Simulation summary

formula, case, functional, remark, "minimum segregation energy over all sites, relative to a substitutional site in bulk Mo (negative if bound) [eV]"
Ru impurity at the Σ9 (221)[11̄0] symmetric tilt grain boundary in body-centered cubic Mo, one solute atom per 0.89 nm², DFT (PBEsol), the same calculation in r2SCAN missed its lab check, -1.34